Simulation summary

Formula  Space group  Functional  Remark  Result
AgInO(SeO4)  C2/c  r2SCAN with spin–orbit coupling  The undoped crystal's own electrons and holes change the coefficient by 10 μV/K or more up to 10¹⁹ per cm³ at 900 K, and the second set's often at heavier doping and lower temperature too. Those values, of which some even have their sign reversed, hang on the gap, and on giving electrons and holes the same relaxation time. r2SCAN usually makes a gap too narrow. HSE06 gives these bands a gap of 2.26 eV  intrinsic thermopower along the most conductive direction at 600 K -808 uV/K; intrinsic thermopower along the most conductive direction at 900 K -566 uV/K; undoped Seebeck coefficient along the second-best conducting direction at 600 K -826 uV/K; undoped Seebeck coefficient along the second-best conducting direction at 900 K -571 uV/K; intrinsic thermopower along the third most conductive direction at 600 K -845 uV/K; intrinsic thermopower along the third most conductive direction at 900 K -584 uV/K
arsenopyrite-type FeAsSe  -  r2SCAN with spin–orbit coupling  The undoped crystal's own electrons and holes change the coefficient by 10 μV/K or more up to 10¹⁹ per cm³ at 600 K and up to 10²⁰ at 900 K, and the second set's often at heavier doping and lower temperature too. Those values, of which some even have their sign reversed, hang on the gap, and on giving electrons and holes the same relaxation time. r2SCAN usually makes a gap too narrow  intrinsic thermopower along the third most conductive direction at room temperature -291 uV/K; intrinsic thermopower along the third most conductive direction at 600 K -157 uV/K; intrinsic thermopower along the third most conductive direction at 900 K -176 uV/K
CdSe  No. 186  r2SCAN with spin–orbit coupling  The undoped crystal's own electrons and holes change the coefficient by 10 μV/K or more up to 10¹⁸ per cm³ at 900 K, and the second set's often at heavier doping and lower temperature too. Those values hang on the gap, and on giving electrons and holes the same relaxation time. r2SCAN usually makes a gap too narrow. HSE06 gives these bands a gap of 1.43 eV  intrinsic a-axis thermopower at 600 K -664 uV/K; intrinsic a-axis thermopower at 900 K -442 uV/K; undoped thermopower at 600 K with ∇T along c -676 uV/K; undoped thermopower at 900 K with ∇T along c -470 uV/K
Sr₂SnTe₂S₂  No. 11  HSE06 with spin–orbit coupling  -  intrinsic thermopower along the most conductive direction at 600 K -719 uV/K; intrinsic thermopower along the most conductive direction at 900 K -556 uV/K; undoped Seebeck coefficient along the second-best conducting direction at 600 K 551 uV/K; undoped Seebeck coefficient along the second-best conducting direction at 900 K 381 uV/K; intrinsic thermopower along the third most conductive direction at 600 K 210 uV/K; intrinsic thermopower along the third most conductive direction at 900 K 145 uV/K
Y₄N₂Se₂S  No. 12  r2SCAN with spin–orbit coupling  -  intrinsic thermopower along the most conductive direction at 900 K -672 uV/K; undoped Seebeck coefficient along the second-best conducting direction at 900 K 1094 uV/K; intrinsic thermopower along the third most conductive direction at 900 K -581 uV/K
Cu₂CdSnTeSe₃  No. 8  r2SCAN with spin–orbit coupling  The undoped crystal's own electrons and holes change the coefficient by 10 μV/K or more up to 10¹⁹ per cm³ at 300 K, up to 10²⁰ at 600 K and up to 10²⁰ at 900 K, and the second set's often at heavier doping and lower temperature too. Those values, of which some even have their sign reversed, hang on the gap, and on giving electrons and holes the same relaxation time. r2SCAN usually makes a gap too narrow. HSE06 gives these bands a gap of 0.53 eV  thermoelectric power of the undoped crystal at room temperature -72 uV/K; thermoelectric power of the undoped crystal at 600 K -77 uV/K; thermoelectric power of the undoped crystal at 900 K -71 uV/K
CaIrIn₄  No. 51  HSE06 with spin–orbit coupling  -  intrinsic a-axis thermopower at room temperature 2 uV/K; intrinsic a-axis thermopower at 600 K 3 uV/K; intrinsic a-axis thermopower at 900 K 4 uV/K; intrinsic S_bb(300 K) 2 uV/K; intrinsic S_bb(600 K) 3 uV/K; intrinsic S_bb(900 K) 5 uV/K
YN  No. 194  r2SCAN with spin–orbit coupling  -  intrinsic a-axis thermopower at 600 K -358 uV/K; intrinsic a-axis thermopower at 900 K -269 uV/K; undoped thermopower at 600 K with ∇T along c 110 uV/K; undoped thermopower at 900 K with ∇T along c 70 uV/K
delafossite AgInO₂  -  HSE06 with spin–orbit coupling  -  thermoelectric power of the undoped crystal at 900 K -483 uV/K
ordered Mg₀.₅Hg₀.₅Te  No. 115  r2SCAN with spin–orbit coupling  The undoped crystal's own electrons and holes change the coefficient by 10 μV/K or more up to 10¹⁸ per cm³ at 900 K, and the second set's often at heavier doping and lower temperature too. Those values hang on the gap, and on giving electrons and holes the same relaxation time. r2SCAN usually makes a gap too narrow. HSE06 gives these bands a gap of 1.13 eV  intrinsic a-axis thermopower at 600 K -495 uV/K; intrinsic a-axis thermopower at 900 K -329 uV/K; undoped thermopower at 600 K with ∇T along c -468 uV/K; undoped thermopower at 900 K with ∇T along c -311 uV/K
LiGaRh₄O₈  No. 216  r2SCAN with spin–orbit coupling  The undoped crystal's own electrons and holes change the coefficient by 10 μV/K or more up to 10¹⁹ per cm³ at 900 K, and the second set's often at heavier doping and lower temperature too. Those values, of which some even have their sign reversed, hang on the gap, and on giving electrons and holes the same relaxation time. r2SCAN usually makes a gap too narrow. HSE06 gives these bands a gap of 2.67 eV; The holes are so heavy that they may hop rather than move in bands, which the calculation assumes  thermoelectric power of the undoped crystal at 900 K -661 uV/K
Ba₂Cu₂TeSF₂  No. 99  r2SCAN with spin–orbit coupling  -  thermoelectric power of the undoped crystal at 900 K -355 uV/K